Calculated properties

- Ni3GeS5 (space group No. 166): r²SCAN+rVV10 heat of formation -0.46 eV/atom
- SrCaSc2O5 (space group No. 11): DFT (r2SCAN) heat of formation -3.52 eV/atom
- Cu2AgIn3 (space group No. 65): DFT (r2SCAN) heat of formation -0.03 eV/atom
- FeInHf2O6 (space group No. 29): r²SCAN+U heat of formation -2.90 eV/atom
- K2Na6Bi2O4Te3 (space group No. 2): r²SCAN+rVV10 heat of formation -1.24 eV/atom
- Sr2MgAlN3 (space group No. 7): DFT (r2SCAN) heat of formation -1.07 eV/atom
- Sr2LaScO5 (space group Pm): DFT (r2SCAN) heat of formation -3.39 eV/atom
- CuMn2WO6 (space group No. 1): r²SCAN+U heat of formation -1.85 eV/atom
- Bi (elemental bismuth) (space group No. 191): r²SCAN+rVV10 heat of formation 0.10 eV/atom
- AlMo2N5 (space group No. 194): DFT (r2SCAN) heat of formation -0.32 eV/atom
- Gd3CuO6 (space group No. 2): r²SCAN+U heat of formation -3.02 eV/atom
- TiRu2P3 (space group No. 62), non-spin-polarized: r²SCAN+rVV10 heat of formation -0.81 eV/atom